Crystal, System, Functional, Remark, Result
the aqueous cleavage of the Ge-N bond of Ge(OH)3-NHGeH3 (a cluster model of germanium oxynitride) by water, "3 further explicit waters, in pure water, associative path", PBE0-D3(BJ)/SMD//B3LYP-D4, this method missed its lab check, "Gibbs energy barrier at 25 °C (largest rise from the reactants or any minimum reached first) 49.1 kJ/mol; log10 of the Eyring rate per bond in s⁻¹ (25 °C, in pure water) 4.2"
the aqueous cleavage of the Si-H bond of SiH2(CH3)-H (a cluster model of hydrogen-rich SiC or SiCO) by HF2⁻, "3 further explicit waters, etchant at 1 mol/L, an alternative to the lowest path found, direct path with no adduct", LC-ωPBE-D3(BJ)/SMD//B3LYP-D4, this method missed its lab check, Gibbs energy barrier at 25 °C (largest rise from the reactants or any minimum reached first) 88.8 kJ/mol
"Si(SiH3)3-H + H2O2 reaction (aqueous Si-H oxidation, cluster model of Si)", "1 further explicit water, etchant at 1 mol/L, multistep oxidation", ωB97M-V/C-PCM//B3LYP-D4, this method missed its lab check, "Gibbs energy barrier at 25 °C (largest rise from the reactants or any minimum reached first) 164.5 kJ/mol; log10 of the Eyring rate per bond in s⁻¹ (25 °C, 1 mol/L of etchant) -16.0"
the aqueous cleavage of the Ge-O bond of Ge(GeH3)2(OH)-OGeH3 (a cluster model of germanium's native oxide) by water, "3 further explicit waters, in pure water, direct path with no adduct", ωB97M-V/C-PCM//B3LYP-D4, this method missed its lab check, "Gibbs energy barrier at 25 °C (largest rise from the reactants or any minimum reached first) 97.6 kJ/mol; log10 of the Eyring rate per bond in s⁻¹ (25 °C, in pure water) -4.3"
Ge-Si bond oxidation in an aqueous medium with HO2⁻ as the oxidant (SiGe represented by a Ge(OH)F2-SiH3 cluster), "3 further explicit waters, etchant at 1 mol/L, a second alternative to the lowest path found, multistep oxidation", LC-ωPBE-D3(BJ)/SMD//B3LYP-D4, this method missed its lab check; ωB97M-V's barriers for Ge and SiGe are far above those from measured etch rates, Gibbs energy barrier at 25 °C (largest rise from the reactants or any minimum reached first) 120.8 kJ/mol
acid hydrolysis of the Si–F bond in Si(OH)3-F by aqueous H3O⁺, "2 further explicit waters, etchant at 1 mol/L, associative path", DLPNO-CCSD(T)/CBS//B3LYP-D4 plus ωB97M-V/SMD solvation, "this method missed its lab check; probably too high, as the hydronium must stay beside the bond", "Gibbs energy barrier at 25 °C (largest rise from the reactants or any minimum reached first) 97.4 kJ/mol; log10 of the Eyring rate per bond in s⁻¹ (25 °C, 1 mol/L of etchant) -4.3"
attack of H2O2 on the oxidized titanium nitride surface model TiF3-NHTi(OH)3 in water that cleaves Ti–N and leaves O–O intact, "3 further explicit waters, etchant at 1 mol/L, a path on which the metal first binds the new group", r²SCAN-D4/SMD//B3LYP-D4, "this method missed its lab check; the metal has fewer neighbors than in many solids, so may react far more easily than its film; the metal may hold too few waters; ωB97M-V's barriers on metals are below measured ones; forms with a further bridge, which can be much lower, were left out", "Gibbs energy barrier at 25 °C (largest rise from the reactants or any minimum reached first) 28.9 kJ/mol; log10 of the Eyring rate per bond in s⁻¹ (25 °C, 1 mol/L of etchant) 7.7"
Si-Si bond oxidation in an aqueous medium with HO2⁻ as the oxidant (silicon represented by a SiH2(SiH3)-SiH3 cluster), "1 further explicit water, etchant at 1 mol/L, an alternative to the lowest path found, multistep oxidation", LC-ωPBE-D3(BJ)/SMD//B3LYP-D4, this method missed its lab check; with so few waters the barrier may be far off, Gibbs energy barrier at 25 °C (largest rise from the reactants or any minimum reached first) 75.3 kJ/mol
the aqueous cleavage of the Si-H bond of SiH(CH3)2-H (a cluster model of hydrogen-rich SiC or SiCO) by OH⁻, "3 further explicit waters, etchant at 1 mol/L, associative path", r²SCAN-D4/SMD//B3LYP-D4, this method missed its lab check, "Gibbs energy barrier at 25 °C (largest rise from the reactants or any minimum reached first) 72.4 kJ/mol; log10 of the Eyring rate per bond in s⁻¹ (25 °C, 1 mol/L of etchant) 0.1"
Si–N bond cleavage by F⁻ in the silicon nitride cluster model Si(NH2)2(OH)-NHSiH3 in aqueous solution, "4 further explicit waters, etchant at 1 mol/L, associative path", r²SCAN-D4/SMD//B3LYP-D4, this method missed its lab check; ωB97M-V's Si-N barriers are far below those from measured etch rates, "Gibbs energy barrier at 25 °C (largest rise from the reactants or any minimum reached first) 47.6 kJ/mol; log10 of the Eyring rate per bond in s⁻¹ (25 °C, 1 mol/L of etchant) 4.5"
breaking of the germanium–germanium bond in Ge(GeH3)3-GeH3 (a molecular model of germanium) by the OH⁻ anion with the N(CH3)4⁺ cation in water, "3 further explicit waters, etchant at 1 mol/L, its parts already together, direct path with no adduct", r²SCAN-D4/SMD//B3LYP-D4, this method missed its lab check; ωB97M-V's barriers for Ge and SiGe are far above those from measured etch rates, "Gibbs energy barrier at 25 °C (largest rise from the reactants or any minimum reached first) 105.3 kJ/mol; log10 of the Eyring rate per bond in s⁻¹ (25 °C, 1 mol/L of preassociated etchant) -5.7"
aqueous Si-O scission with OH⁻ as the etching species (SiF3-OSi(OH)3 cluster for SiO2), "1 further explicit water, etchant at 1 mol/L, an alternative to the lowest path found, associative path", ωB97M-V/SMD//B3LYP-D4, this method missed its lab check; with so few waters the barrier may be far off, Gibbs energy barrier at 25 °C (largest rise from the reactants or any minimum reached first) 90.8 kJ/mol
the aqueous cleavage of the Al-P bond of AlCl2(H2O)-PH2 (a cluster model of AlP) by water, "3 further explicit waters, in pure water, hydrolysis", LC-ωPBE-D3(BJ)/SMD//B3LYP-D4, "this method missed its lab check; the metal has fewer neighbors than in many solids, so may react far more easily than its film; the metal may hold too few waters; ωB97M-V's barriers on metals are below measured ones", "Gibbs energy barrier at 25 °C (largest rise from the reactants or any minimum reached first) 28.5 kJ/mol; log10 of the Eyring rate per bond in s⁻¹ (25 °C, in pure water) 7.8"
Si-H bond cleavage in SiH(SiH3)2-H (Si cluster model) by aqueous F⁻, "6 further explicit waters, etchant at 1 mol/L, associative path", ωB97M-V/SMD//B3LYP-D4, this method missed its lab check, "Gibbs energy barrier at 25 °C (largest rise from the reactants or any minimum reached first) 107.2 kJ/mol; log10 of the Eyring rate per bond in s⁻¹ (25 °C, 1 mol/L of etchant) -6.0; log10 of the second-order Eyring rate constant per bond in L mol⁻¹ s⁻¹ (25 °C, dilute limit) -6.0"
the aqueous cleavage of the Si-N bond of Si(NH2)2F-NHSiH3 (a cluster model of silicon nitride) by H2PO4⁻, "3 further explicit waters, etchant at 1 mol/L, associative path", ωB97M-V/C-PCM//B3LYP-D4, "this method missed its lab check; probably overstates the barrier, as another protonated group would leave first; rough, as its top isn't a saddle; B3LYP-D4 and ωB97M-V disagree, so the saddle may be misplaced; ωB97M-V's Si-N barriers are far below those from measured etch rates", "Gibbs energy barrier at 25 °C (largest rise from the reactants or any minimum reached first, even off the path) 66.6 kJ/mol; log10 of the Eyring rate per bond in s⁻¹ (25 °C, 1 mol/L of etchant) 1.1"
Si–N bond cleavage in SiF3-NHCH3 (a cluster model of SiCN) by HF together with H3O⁺ in aqueous solution, "3 further explicit waters, etchant at 1 mol/L, its parts already together, associative path", ωB97M-V/C-PCM//B3LYP-D4, this method missed its lab check; ωB97M-V's Si-N barriers are far below those from measured etch rates, "Gibbs energy barrier at 25 °C (largest rise from the reactants or any minimum reached first) 77.9 kJ/mol; log10 of the Eyring rate per bond in s⁻¹ (25 °C, 1 mol/L of preassociated etchant) -0.9"
the aqueous oxidation of the Si-Si bond of SiH(SiH3)F-SiH3 (a cluster model of silicon) by ClO⁻, "3 further explicit waters, etchant at 1 mol/L, multistep oxidation", ωB97M-V/SMD//B3LYP-D4, "this method missed its lab check; only the oxidant's O transfer was searched, and its Cl transfer may be much faster", "Gibbs energy barrier at 25 °C (largest rise from the reactants or any minimum reached first) 38.5 kJ/mol; log10 of the Eyring rate per bond in s⁻¹ (25 °C, 1 mol/L of etchant) 6.0"
the aqueous cleavage of the Si-O bond of Si(NH2)(OH)2-OSiH3 (a cluster model of silicon oxynitride) by HF with H3PO4, "3 further explicit waters, etchant at 1 mol/L, its parts already together, associative path", ωB97M-V/SMD//B3LYP-D4, "this method missed its lab check; probably overstates the barrier, as another protonated group would leave first", "Gibbs energy barrier at 25 °C (largest rise from the reactants or any minimum reached first, even off the path) 59.3 kJ/mol; log10 of the Eyring rate per bond in s⁻¹ (25 °C, 1 mol/L of preassociated etchant) 2.4"
Si–F cleavage reaction of Si(OH)3-F with OH⁻ in water, "4 further explicit waters, etchant at 1 mol/L, an alternative to the lowest path found, associative path", r²SCAN-D4/SMD//B3LYP-D4, this method missed its lab check, Gibbs energy barrier at 25 °C (largest rise from the reactants or any minimum reached first) 51.2 kJ/mol
aqueous In-P scission with OH⁻ as the etching species (In(OH)2(H2O)-PH2 cluster for InP), "1 further explicit water, etchant at 1 mol/L, an alternative to the lowest path found, hydrolysis", DLPNO-CCSD(T)/CBS//B3LYP-D4 plus ωB97M-V/SMD solvation, "this method missed its lab check; the vibrations don't confirm a saddle; the metal has fewer neighbors than in many solids, so may react far more easily than its film; the metal may hold too few waters; with so few waters the barrier may be far off; ωB97M-V's barriers on metals are below measured ones", Gibbs energy barrier at 25 °C (largest rise from the reactants or any minimum reached first) 126.0 kJ/mol
"NH3-assisted Si(NHSiH3)F2-NHSiH3 + H2O reaction (aqueous Si–N cleavage, silicon nitride cluster model)", "3 further explicit waters, etchant at 1 mol/L, associative path", PBE0-D3(BJ)/SMD//B3LYP-D4, this method missed its lab check; ωB97M-V's Si-N barriers are far below those from measured etch rates, "Gibbs energy barrier at 25 °C (largest rise from the reactants or any minimum reached first) 41.7 kJ/mol; log10 of the Eyring rate per bond in s⁻¹ (25 °C, 1 mol/L of etchant) 5.5"
"WO2(OH)–OWO2OH + H3O⁺(aq) (W–O acid hydrolysis, WO3 cluster model)", "2 further explicit waters, etchant at 1 mol/L, hydrolysis", ωB97M-V/SMD//B3LYP-D4, "this method missed its lab check; rough, as its top isn't a saddle; the metal has fewer neighbors than in many solids, so may react far more easily than its film; the metal may hold too few waters; ωB97M-V's barriers on metals are below measured ones; forms with a further bridge, which can be much lower, were left out", "Gibbs energy barrier at 25 °C (largest rise from the reactants or any minimum reached first) 27.0 kJ/mol; log10 of the Eyring rate per bond in s⁻¹ (25 °C, 1 mol/L of etchant) 8.1"
the aqueous cleavage of the Si-N bond of SiF3-NHSiH3 (a cluster model of silicon nitride) by HF2⁻, "1 further explicit water, etchant at 1 mol/L, associative path", r²SCAN-D4/SMD//B3LYP-D4, this method missed its lab check; with so few waters the barrier may be far off; ωB97M-V's Si-N barriers are far below those from measured etch rates, "Gibbs energy barrier at 25 °C (largest rise from the reactants or any minimum reached first) 28.2 kJ/mol; log10 of the Eyring rate per bond in s⁻¹ (25 °C, 1 mol/L of etchant) 7.8"
wet-etch scission of the Si-O bond in the silicon oxynitride cluster Si(NH2)2(OH)-OSiH3 by HF plus H3PO4, "3 further explicit waters, etchant at 1 mol/L, its parts already together, an alternative to the lowest path found, associative path", ωB97M-V/SMD//B3LYP-D4, this method missed its lab check, Gibbs energy barrier at 25 °C (largest rise from the reactants or any minimum reached first) 62.1 kJ/mol